- amorphous In-Ga-Zn-O (In:Ga:Zn = 2:2:1), O atom (bonded to 1 In, 2 Ga and 1 Zn at 1.87 to 2.23 Å), melt-quench model no. 4, without defects: r2SCAN with semicore states (remark: such values missed their lab check; a learned potential made the glass) NQCC C_Q for ¹⁷O 3.29 MHz